First-principles data

With PBEsol ΔSCF on HSE06 geometries, we obtain for an added Cu atom (bonded to 2 O at 1.82 to 1.87 Å and 1 H at 2.04 Å; 4.7 Å into the amorphous InGaZnO4 from the interface) at Cu on Ga's site with added H (charge -1; 3.7 Å into the amorphous InGaZnO4 from the interface) in a stack of amorphous SiO2 on amorphous InGaZnO4 (model 2) (remark: atoms' shifts narrowly missed their lab check; one small model of the interface; includes a wider rearrangement of the stack; a lower structure may be missing) a difference of the Cu 2p binding energy from that of gaseous CuCl (the solid's counted from the valence band maximum of amorphous InGaZnO4, and the gas's from the vacuum level) of -9.11 eV.